First-principles data

With GGA-PBEsol, we obtain for F substituting for O (4-fold site) in HfO2 (space group Pca21) (1 in 16) a substitution energy of 2.24 eV.
With MACE-MPA-0 (machine-learned potential), we obtain for the point defect Cd_Sc in rhombohedral Sc3GaO6 (space group R-3) (1 of 12 replaced) a substitution energy of 6.88 eV.
Calculations on the point defect S_N in tetragonal Ca2PtAuN (space group P4/mmm) (1 of 8 replaced) with optB86b-vdW (remark: doubtful: it includes the strain energy of another functional's geometry) yield a substitution energy of 0.05 eV.
With MACE-MPA-0 (machine-learned potential), we obtain for the point defect Pt_Ni in cubic Nb3Ni (space group Pm-3n) (1 of 8 replaced) a substitution energy of -1.28 eV.
With GGA-PBEsol, we obtain for the point defect Mg_Fe in bcc iron (space group Im-3m) (1 of 32 replaced) a substitution energy of 1.15 eV.
With TM, we obtain for the point defect Pd_Cu in stannite Cu2HgSnSe4 (space group I-42m) (1 of 8 replaced) (remark: doubtful: the cell isn't fully relaxed) a substitution energy of 0.68 eV.
With GGA-PBEsol, we obtain for Ti substituting for Al in Ga3AlP3Sb (space group Amm2) (1 in 4) a substitution energy of 0.86 eV.
Calculations on the point defect Br_Cl in cubic CuH3NCl (space group I213) (1 of 8 replaced) with SCAN+rVV10 (remark: doubtful: it includes the strain energy of another functional's geometry) yield a substitution energy of 0.37 eV.
With GAM, we obtain for the point defect In_Hg (site 2 of 2) in monoclinic CdHg4Te5 (space group Cm) (1 of 12 replaced) (remark: doubtful: it includes the strain energy of another functional's geometry) a substitution energy of -0.30 eV.
Calculations on the point defect Ag_Ru in tetragonal Ta6VRu (space group I4/mmm) (1 of 4 replaced) with optB88-vdW (remark: doubtful: it includes the strain energy of another functional's geometry) yield a substitution energy of 2.52 eV.
With PET-OMat-S (machine-learned potential), we obtain for W substituting for Mo (site 1 of 3) in Mo3VS3Te5 (space group P1) (1 in 6) (remark: doubtful: it includes the strain energy of another functional's geometry) a substitution energy of 0.41 eV.
With HSE, we obtain for the point defect Re_Ta in D022 tantalum trialuminide (1 of 9 replaced) a substitution energy of 1.10 eV.